Crystal & Space group & System & Theory & Remark & Computed Kane energy of the transition across the least direct gap [eV] \\
\hline
AuRhS2 & R-3m & gap: HSE06, wavelength: 589, thickness: 500 & r2SCAN+rVV10 & - & 1.45 \\
KNbO2 & P6_3/mmc & gap: HSE06, wavelength: 589, thickness: 500 & DFT-r2SCAN & - & 2.97 \\
MgBe2(PO4)2 & C2/c & gap: HSE06, wavelength: 589, thickness: 500 & DFT-r2SCAN & - & 0.00 \\
LaDyO2Cl2 & P4/nmm & gap: HSE06, wavelength: 420, thickness: 500 & r2SCAN+rVV10 & 4f levels left out & 0.00 \\
GaTe & R3m & gap: HSE06, wavelength: 589, thickness: 500 & DFT-r2SCAN & - & 2.31 \\
CuGa2O2(PO4) & C2/c & gap: HSE06, wavelength: 589, thickness: 500 & DFT-r2SCAN & - & 0.00 \\
LiCuP2N4 & I-4 & gap: HSE06, wavelength: 589, thickness: 500 & DFT-r2SCAN & - & 0.00 \\
α-Li2O & - & gap: HSE06, wavelength: 355, thickness: 500 & DFT-r2SCAN & - & 7.04 \\
KTaMoO6 & Cc & gap: HSE06, wavelength: 589, thickness: 500 & DFT-r2SCAN & - & 0.06 \\
Ba2Cd3O5 & C2/m & gap: HSE06, wavelength: 589, thickness: 500 & DFT-r2SCAN & - & 1.08 \\
Mg3VS4 & P-3m1 & gap: HSE06, wavelength: 589, thickness: 500 & r2SCAN+rVV10 & - & 0.16 \\
MgZnAl4O8 & R-3m & gap: G0W0, wavelength: 193, thickness: 500 & DFT-r2SCAN & - & 4.77 \\
Y2ThSiON4 & I4/mcm & gap: HSE06, wavelength: 589, thickness: 500 & DFT-r2SCAN & - & 0.00 \\
LiF & Fm-3m & gap: HSE06, wavelength: 589, thickness: 500 & r2SCAN+rVV10 & - & 9.08 \\
Pb3Hf2O10 & Pbcn & gap: G0W0, wavelength: 589, thickness: 500 & DFT-r2SCAN & - & 0.32 \\
Cu12Ga5Al7S24 & P1 & gap: HSE06, wavelength: 589, thickness: 500 & DFT-r2SCAN & - & 1.25 \\
Al2Ge5O13 & C2/c & gap: G0W0, wavelength: 589, thickness: 500 & r2SCAN+rVV10 & - & 1.81 \\
Li4Sr4Sb3As & Pm & gap: HSE06, wavelength: 589, thickness: 500 & DFT-r2SCAN & - & 0.04 \\
normal spinel Mg2SnO4 & Fd-3m & gap: HSE06, wavelength: 589, thickness: 500 & DFT-r2SCAN & - & 6.38 \\
Cd(OH)Cl & R3m & gap: HSE06, wavelength: 589, thickness: 500 & r2SCAN+rVV10 & - & 0.15 \\
Zn2Pd2W3MoS16 & Cmm2 & gap: G0W0, wavelength: 589, thickness: 500 & r2SCAN+rVV10 & - & 0.00 \\
FeGaAlSe4 & I-4 & gap: HSE06, wavelength: 589, thickness: 500 & DFT-r2SCAN & - & 0.01 \\
SrCa3Cu4N4 & P-4m2 & gap: HSE06, wavelength: 589, thickness: 500 & DFT-r2SCAN & - & 0.00 \\
Mg11As4Se5 & I-4m2 & gap: HSE06, wavelength: 589, thickness: 500 & DFT-r2SCAN & - & 0.02 \\